Computed values

DD-r2SCAN predicts that an Ag interstitial in β-trisilicon tetranitride (in its lowest form at each charge) (remark: the supercell may bias an open shell's anisotropy; not checked against measurements) has a biaxial strain coefficient of the formation energy, (001) plane, tensile strain positive, charge state q = 0 of -198 meV/% and a ∂E_form/∂ε for [100] uniaxial loading with free lateral relaxation, tensile strain positive, charge 0 of -57 meV/%.

DFT-HSE06 predicts that Mn on Zr's site in monoclinic ZrO2 (space group P21/c) (in its lowest form at each charge) (remark: the supercell may bias an open shell's anisotropy; not checked against measurements) has a slope of defect formation energy vs. (001) biaxial tensile strain, charge state -2, Fermi level at VBM of -129 meV/% and a linear coefficient of E_f(ε) for uniaxial stress in the [100] direction, ε > 0 in tension, charge state -2, εF at the VBM of -87 meV/%.

DD-r2SCAN predicts that F substituting for O neighboring the Al vacancy in θ-aluminum(III) oxide (space group No. 12) (in its lowest form at each charge) (remark: the supercell may bias an open shell's anisotropy; not checked against measurements) has a slope of defect formation energy vs. (001) biaxial tensile strain, charge state -1, Fermi level at VBM of 199 meV/% and a linear coefficient of E_f(ε) for uniaxial stress in the [100] direction, ε > 0 in tension, charge state -1, εF at the VBM of 7 meV/%.

DFT-HSE06 predicts that N substituting for O neighboring Si substituting for Ga in indium gallium zinc oxide (space group No. 10) (with its cations ordered, in its lowest form at each charge) (remark: the supercell may bias an open shell's anisotropy; not checked against measurements) has a slope of defect formation energy vs. (001) biaxial tensile strain, charge state +1, Fermi level at VBM of 149 meV/% and a linear coefficient of E_f(ε) for uniaxial stress in the [100] direction, ε > 0 in tension, charge state +1, εF at the VBM of 33 meV/%.

DD-r2SCAN gives Rh on Hf's site in monoclinic HfO2 (space group P21/c) (in its lowest form at each charge) (remark: the supercell may bias an open shell's anisotropy; not checked against measurements) a biaxial strain coefficient of the formation energy, (001) plane, tensile strain positive, charge state q = 0 of 108 meV/% and a ∂E_form/∂ε for [100] uniaxial loading with free lateral relaxation, tensile strain positive, charge 0 of 2 meV/%.

DD-r2SCAN gives Re on Ga's site in beta-Ga2O3 (space group C2/m) (in its lowest form at each charge) (remark: the supercell may bias an open shell's anisotropy; not checked against measurements) a slope of defect formation energy vs. (001) biaxial tensile strain, charge state +3, Fermi level at VBM of -52 meV/% and a linear coefficient of E_f(ε) for uniaxial stress in the [100] direction, ε > 0 in tension, charge state +3, εF at the VBM of 37 meV/%.

DD-r2SCAN predicts that As substituting for Si neighboring N substituting for O in alpha-quartz silicon(IV) oxide (in its lowest form at each charge) (remark: the supercell may bias an open shell's anisotropy; not checked against measurements) has a slope of defect formation energy vs. (001) biaxial tensile strain, charge state +1, Fermi level at VBM of 27 meV/%, a dE_f/dε for uniaxial stress ∥ [100] (ε > 0 in tension, q = +1, EF = E_VBM, min. over orientations) of 3 meV/% and a maximum strain derivative of the defect formation energy over orientations, uniaxial tension along [100], charge state +1, Fermi level at the VBM of 26 meV/%.

DFT-r2SCAN predicts that Mn substituting for Mg in magnesium monoxide (space group No. 225) (in its lowest form at each charge) (remark: the supercell may bias an open shell's anisotropy; not checked against measurements) has a biaxial strain coefficient of the formation energy, (001) plane, tensile strain positive, charge state q = 0 of -51 meV/% and a ∂E_form/∂ε for [110] uniaxial loading with free lateral relaxation, tensile strain positive, charge 0 of -24 meV/%.